{"formula": "AmY2F8", "sg": "C2/m, monoclinic", "xc": "r2SCAN shifted to the HSE06 gap", "static refractive index n(0)": 1.64, "optical dielectric constant": 2.68, "refractive index at 589 nm": 1.66, "birefringence in the long-wavelength limit": 0.014, "Δn at 589 nm": 0.013, "Abbe number": 26}
{"formula": "TaYLa2O7", "sg": "Cmcm, orthorhombic", "xc": "r2SCAN shifted to the HSE06 gap", "static refractive index n(0)": 2.03, "optical dielectric constant": 4.11, "refractive index at 589 nm": 2.07, "birefringence in the long-wavelength limit": 0.033, "Δn at 589 nm": 0.037, "Abbe number": 37}
{"formula": "Cs3RbAu2Sb2", "sg": "Pm", "xc": "r2SCAN+rVV10 shifted to the HSE06 gap", "static refractive index n(0)": 2.67, "optical dielectric constant": 7.13, "refractive index at 589 nm": 3.55, "birefringence in the long-wavelength limit": 0.491, "Δn at 589 nm": 1.481, "optical absorption edge at 1 μm⁻¹ (direct transitions only) [eV]": 1.71}
{"formula": "Ba3ErSb3", "sg": "C2/c", "xc": "r2SCAN+rVV10 shifted to the HSE06 gap", "static refractive index n(0)": 3.27, "optical dielectric constant": 10.7, "refractive index at 589 nm": 3.77, "birefringence in the long-wavelength limit": 0.305, "Δn at 589 nm": 0.257, "optical absorption edge at 1 μm⁻¹ (direct transitions only) [eV]": 0.96}
{"formula": "RbTlW2O8", "sg": "P-3m1", "xc": "r2SCAN shifted to the HSE06 gap", "static refractive index n(0)": 1.77, "optical dielectric constant": 3.12, "refractive index at 589 nm": 1.80, "birefringence in the long-wavelength limit": 0.034, "Δn at 589 nm": 0.035, "Abbe number": 36}
{"formula": "ZrCuNaSe3", "sg": "Pnma, orthorhombic", "xc": "r2SCAN shifted to the HSE06 gap", "static refractive index n(0)": 2.83, "optical dielectric constant": 8.02, "refractive index at 589 nm": 3.32, "birefringence in the long-wavelength limit": 0.368, "Δn at 589 nm": 0.650, "optical absorption edge at 1 μm⁻¹ (direct transitions only) [eV]": 1.19}
{"formula": "Tc2Ba3O7", "sg": "I4/mmm, tetragonal", "xc": "r2SCAN shifted to the HSE06 gap", "static refractive index n(0)": 2.38, "optical dielectric constant": 5.65, "refractive index at 589 nm": 2.55, "birefringence in the long-wavelength limit": 0.070, "Δn at 589 nm": 0.131, "Abbe number": 8.5}
{"formula": "Ho2OSeF2", "sg": "P63/m", "xc": "r2SCAN shifted to the HSE06 gap", "static refractive index n(0)": 2.12, "optical dielectric constant": 4.49, "refractive index at 589 nm": 2.18, "birefringence in the long-wavelength limit": 0.106, "Δn at 589 nm": 0.128, "Abbe number": 24}
{"formula": "OsK4O6", "sg": "R-3c, rhombohedral", "xc": "r2SCAN shifted to the HSE06 gap", "static refractive index n(0)": 2.08, "optical dielectric constant": 4.31, "refractive index at 589 nm": 2.27, "birefringence in the long-wavelength limit": 0.012, "Δn at 589 nm": 0.005, "Abbe number": 6.1}
{"formula": "Cs2NaYCl6", "sg": "Fm-3m", "xc": "r2SCAN+rVV10 shifted to the HSE06 gap", "static refractive index n(0)": 1.67, "optical dielectric constant": 2.80, "refractive index at 589 nm": 1.70, "Abbe number": 46, "optical absorption edge at 1 μm⁻¹ (direct transitions only) [eV]": 6.69, "computed offset of the absorption onset above the band gap [eV]": 0.17}
{"formula": "C13H11Cl2CuN3OS", "sg": "P-1, triclinic", "xc": "r2SCAN+rVV10 shifted to the HSE06 gap", "static refractive index n(0)": 1.86, "optical dielectric constant": 3.46, "refractive index at 589 nm": 1.95, "birefringence in the long-wavelength limit": 0.286, "Δn at 589 nm": 0.329, "optical absorption edge at 1 μm⁻¹ (direct transitions only) [eV]": 2.43}
{"formula": "Rb6Br2Cl3F", "sg": "C2/m, monoclinic", "xc": "r2SCAN+rVV10 shifted to the HSE06 gap", "static refractive index n(0)": 1.56, "optical dielectric constant": 2.42, "refractive index at 589 nm": 1.57, "birefringence in the long-wavelength limit": 0.004, "Δn at 589 nm": 0.005, "Abbe number": 47}
{"formula": "CrMgBO4", "sg": "Pnma, orthorhombic", "xc": "r2SCAN+U shifted to the HSE06 gap", "static refractive index n(0)": 1.84, "optical dielectric constant": 3.40, "refractive index at 589 nm": 1.87, "birefringence in the long-wavelength limit": 0.073, "Δn at 589 nm": 0.079, "Abbe number": 47}
{"formula": "ScAgRbCl5", "sg": "C2/c, monoclinic", "xc": "r2SCAN+rVV10 shifted to the HSE06 gap", "static refractive index n(0)": 1.78, "optical dielectric constant": 3.17, "refractive index at 589 nm": 1.82, "birefringence in the long-wavelength limit": 0.050, "Δn at 589 nm": 0.058, "Abbe number": 27}
{"formula": "CaBa2Sb2", "sg": "Ibam, orthorhombic", "xc": "r2SCAN+rVV10 shifted to the HSE06 gap", "static refractive index n(0)": 2.81, "optical dielectric constant": 7.89, "refractive index at 589 nm": 3.46, "birefringence in the long-wavelength limit": 0.099, "Δn at 589 nm": 0.423, "optical absorption edge at 1 μm⁻¹ (direct transitions only) [eV]": 1.24}
{"formula": "RbSb", "sg": "P212121, orthorhombic", "xc": "r2SCAN+rVV10 shifted to the HSE06 gap", "static refractive index n(0)": 2.74, "optical dielectric constant": 7.52, "refractive index at 589 nm": 3.19, "birefringence in the long-wavelength limit": 0.494, "Δn at 589 nm": 0.525, "optical absorption edge at 1 μm⁻¹ (direct transitions only) [eV]": 1.15}